First-principles data

PBEsol (partly with r2SCAN force constants) + T-matrix and Boltzmann transport predicts that boron incorporated on the carbon sublattice in 3C-SiC (N_defect = 1e20 cm^-3, charge state -1, free-carrier scattering omitted) (remark: the same calculation in r2SCAN missed its lab check on dopants that give free carriers; the change in the bonds probably reaches beyond the atoms calculated) has a κL (300 K, defect mass perturbation only) of 482 W/(m·K).